InGaPAs (P3m1) (-1.6% biaxial strain in the (10-10) plane) was studied in r2SCANh, where its theoretical band gap equals 0.94 eV.
Within mTASK, Ga3Al2P2Sb3 (R3m) (-0.5% biaxial strain in the (0001) plane) is found to have a theoretical band gap of 1.28 eV.
Within r2SCAN+SOC, NbWCN (Amm2) is found to have a theoretical band gap of 0.00 eV.
Within hybrid DFT (HSE06), SrMg2Sn2 (I4/mmm) (-1.2% uniaxial strain along [110]) is found to have a theoretical band gap of 0.00 eV.